First-principles data

## SiCl2F2* on Si-terminated TaSi2(10-12)
rev-vdW-DF2 results
longest F-Si bond length in the adsorbate: 1.59 Å
intramolecular Si–Cl bond length of the adsorbed species: 2.02 Å

## indium zinc oxide (amorphous, 2 In per 1 Zn), O atom (bonded to 4 In; 2.68 Å from the defect) at an O vacancy holding two H (charge +2; as one H on metal and a hydroxyl; the missing O was bonded to 4 In; nearest metals In at 2.1 Å, In at 2.2 Å, In at 2.7 Å, In at 3.1 Å and In at 3.5 Å)
HSE06 on r2SCAN geometries results
remark: such values missed their lab check; a learned potential made the glass
electric quadrupole coupling constant C_Q of the O-17 nucleus: -3.27 MHz

## indium gallium oxide (amorphous, 3 In per 1 Ga), O atom (bonded to 3 In at 2.06 to 2.10 Å), defect-free, quenched sample 4
LAK on r2SCAN geometries results
remark: such values missed their lab check; a learned potential made the glass
electric quadrupole coupling constant C_Q of the O-17 nucleus: 4.04 MHz

## Al-doped HfO2/SiO2 on Si(001), O atom (bonded to 1 Si at 1.61 Å and 1 Hf at 1.93 Å with an angle of 156°; 1.5 Å into the amorphous SiO2 from the SiO2/HfO2 interface nearest the channel's upper face) in a stack
PBEsol ΔSCF on HSE06 geometries results
remark: atoms' shifts narrowly missed their lab check; one small model of the interface; a final state kept from drawing electrons into an empty level
O 1s photoelectron peak shift in binding energy, zeroed at the mean line within the amorphous SiO2 film on the channel's upper side: -0.66 eV
O 1s ΔBE (initial-state part, ref. mean BE inside a-SiO2 on the top side of the channel): 0.02 eV
final-state shift ΔE_final(O 1s) from the mean line inside the a-SiO2 on the upper channel surface: -0.68 eV

## gas-phase dissociative ionization e⁻ + SiHMeCl2 → SiHMeCl⁺ + Cl + 2 e⁻
ωB97M-V//ωB97X-D3(BJ) results
remark: not checked against measurements
minimum energy thermochemically required for the reaction at 0 K: 12.02 eV

## the gas-phase dissociation InMe(dmp) → In(dmp) + CH3, dmp: 3-dimethylaminopropyl
B2GP-PLYP-D3(BJ)//ωB97X-D3(BJ) results
remark: not checked against measurements
BDE at 0 K: 1.16 eV

## Si(100)-(2×1) surface made up of H–Si–Si–NH2 dimers with all NH2 groups on one side of the row, band of the bend of SiH bonded to three Si (2 modes per cell) at the reacting site before the step N-H* + SiMe3(NMe2) → N-SiMe3* + HNMe2, 1.2 nm² cell
rev-vdW-DF2 results
remark: not checked against measurements
infrared intensity per cell for polarization perpendicular to the surface: 0.5 km/mol

## WF6 on GaN(0001) with the top Ga atoms 75% OH- and 25% H2O-covered, coverage 0.95 per nm², intact
r2SCAN+rVV10 results
remark: the slab has an unscreened polarization field; the surface is metastable, as it has a lower form; a bond of the surface opens
net charge of the adsorbed species by Bader partitioning: -0.51 e
adsorbate-induced shift of the vacuum level: 1.41 eV

## a-SiO2 with a surface OH coverage of 4.1 per nm², reaction Ru(tmm)(CO)3 → Ru(tmm)(CO)2* + CO (Ru(tmm)(CO)3 = tricarbonyl(trimethylenemethane)ruthenium) at a full inhibitor layer of pivalic acid (bound by tBuCOOH + OH* → C5H9O2* + H2O; 2.8 per nm²), less one molecule per cell,, 1.45 nm² cell
r2SCAN+rVV10 results
remark: one patch of a glass that a learned potential made; the slab has a lower form
d(Ru–O) of the reacting pair at the TS: 2.85 Å
d(Ru–C) of the reacting pair at the TS: 2.89 Å

## stepped 4H-SiC(000-1) surface with bilayer steps, H-terminated except at the reaction site, reaction C2H2(g) → C2H2* (addition to dangling bonds; one C atom bonds to the bare site) at a bare Si atom at a step's edge, a neighbouring Si bears H, 2.62 nm² cell
ωB97M-V//r2SCAN+rVV10 results
remark: r2SCAN+rVV10 missed its lab check on barriers; a lower path may exist
ΔE‡ (from the adsorbed state): 0.17 eV
E_TS − E(separated reactants): -0.08 eV
reverse barrier: 1.16 eV
energetic span δE, max(E_j − E_i) with state j after state i: 0.17 eV

## the gas-phase dissociation Ta(SH)4 → Ta(SH)3 + SH
r2SCAN-D4//ωB97X-D3(BJ) results
remark: not checked against measurements; a ground state's spin is unsure
BDE at 0 K: 3.83 eV

## TiC (Fm-3m), Si_Ti center, rich limits set by the pure elements or spontaneous vacancies, ignoring other compounds
DFT (r2SCAN) results
remark: not checked against measurements
defect formation energy of dissolved Si, Ti-rich chemical potentials, bulk Si reference: 3.20 eV
defect formation energy of dissolved Si, C-rich chemical potentials, bulk Si reference: 2.40 eV

## ordered Hf0.5Zr0.5O2 (Pc), nearest-neighbor Y_Zr–H_i pair, polar orthorhombic phase, Hf and Zr in alternate (001) planes, charge 0, C1 symmetry
PBEsol at r2SCAN's lattice results
H-O bond distance at the defect site: 0.990 Å
H...O separation between the hydrogen of the defect and the closest acceptor it points towards: 2.016 Å

## baddeleyite (ZrO2), Cd_Zr center, charge -2
DFT (r2SCAN) results
remark: such values missed their lab check, which had only other elements
initial-state Zr 3d core-level shift ΔE_B with respect to the perfect crystal for the atom at 3.3 Å from the defect centre: -0.49 eV
Zr 3d binding energy shift from the defect-free crystal in the initial-state approximation, for one atom 3.4 Å from the defect centre (lower value of 2 site types at this distance): -0.47 eV
initial-state Zr 3d core-level binding energy shift relative to the pristine crystal for an atom 3.4 Å from the defect center (higher value of 2 inequivalent site types at that distance): -0.37 eV
Zr 3d binding energy shift from the defect-free crystal in the initial-state approximation, for one atom 3.5 Å from the defect centre (lower value of 2 site types at this distance): -0.50 eV
average initial-state Zr 3d core-level shift (CLS, binding-energy scale) from pristine bulk for 3 atoms in the shell 3.5 Å from the defect center, higher in value of the shell's 2 environments: -0.38 eV
initial-state Zr 3d core-level shift ΔE_B with respect to the perfect crystal for the atom at 3.9 Å from the defect centre: -0.55 eV

## Li2RhGa (F-43m)
RPBE results
remark: not checked against measurements
G/A (ballistic) across (001): 0.776 ×10¹⁵ S/m²
G/A (ballistic) across (110): 0.731 ×10¹⁵ S/m²
G/A (ballistic) across (111): 0.734 ×10¹⁵ S/m²
orientation-averaged ballistic conductance per unit area: 0.750 ×10¹⁵ S/m²

## Ru2Al3 grain boundary (Os2Al3 structure type, asymmetric, 50°, planes (1 2 -5)/(-1 1 -4))
RPBE results
remark: not checked against measurements
grain boundary energy: 1.54 J/m²